First-principles data

HSE06 hybrid DFT predicts that CsCeTe₂ [P6₃/mmc] has a calculated band gap of 2.28 eV.
r2SCAN+U predicts that AlTaW₂O₈ [P2/c] has a net magnetic moment μ of 0.00 μ_B/atom.
r2SCAN meta-GGA gives Fe₁₃Ge₂ [P1̄] a shear modulus of 75.5 GPa, a modulus of elasticity in tension of 196 GPa, a Poisson coefficient of 0.30, a mass density of 8.07 g/cm³, a bulk modulus under hydrostatic loading of 159 GPa and an AU of 1.5.
HSE06 hybrid DFT predicts that zircon thorium germanate has a calculated smallest direct gap of 6.00 eV, a calculated band gap with SOC of 5.73 eV and a calculated smallest direct gap including spin–orbit coupling (SOC) of 5.77 eV.
r2SCAN meta-GGA predicts that the 193Ir nuclear gamma resonance (NGR) spectrum of Hf₄Co₂IrCu [R3̄m] has an Ir isomer shift relative to Ir metal of 1.98 mm/s.
r2SCAN+rVV10 gives CaLa2O2 [I4/mmm] a site-resolved magnetic moment (Ca) of 0.16 μ_B and a site-resolved magnetic moment (La) of 0.05 μ_B.
r2SCAN meta-GGA gives Mg₂Ni₂AgZn₅ [P4/mbm] a minimum nickel–zinc bond distance d_min of 2.42 Å, a minimum magnesium–nickel bond distance d_min of 2.56 Å and a minimum silver–zinc bond distance d_min of 2.73 Å.
r2SCAN meta-GGA predicts that AuAl [Pnma] has an absorptive part of the interband relative permittivity at 3 eV of 16 and an absorptive part of the interband relative permittivity at 5 eV of 4.8.